{"compound": "tungstenite (tungsten(IV) sulfide)", "space_group": "P63/mmc, no. 194", "system": "Bi on the S site", "method": "r2SCAN+rVV10", "Q_Bader(Bi), q = 0 [e]": 0.39, "Q_Bader(Bi), q = -1 [e]": 0.22}
{"compound": "zinc-blende gallium monoarsenide", "system": "Bi on the As site", "method": "r2SCAN", "Q_Bader(Bi), q = 0 [e]": -0.38}
{"compound": "an adatom of Bi on free-standing monolayer 1T-ZrS2", "method": "HSE06", "remark": "such sites, shapes and spins missed their lab check", "Bader charge of Bi for the defect in charge state +1 [e]": 0.77, "total spin moment, charge state 0 [μB]": 1, "shortest Bi–S interatomic distance at charge 0 [angstrom]": 2.53, "z(Bi) − z(outer atomic plane), charge state q = 0 [angstrom]": 1.97, "Bader charge of Bi for the defect in charge state 0 [e]": 0.43, "total spin moment, charge state -1 [μB]": 0.0}
{"compound": "hexagonal lanthanum sesquioxide", "system": "Bi on the La site", "method": "r2SCAN", "remark": "this charge state isn't settled", "Q_Bader(Bi), q = +2 [e]": 2.49}